Computed values

compound	case	method	remark	binding energy (positive if bound) relative to interstitial H 2.9 Å into the 4H-SiC (Fermi level at the VBM of 4H-SiC) [eV]
a Si dangling bond (backed by three C) with added H near the interface of SiO2 on 4H-SiC(1-100)	0.4 Å into the 4H-SiC from interface 2	hybrid DFT (HSE06)	one site in one model; a lower structure may be missing; the defect moves or rebonds away from this site; this method missed its lab check	-0.31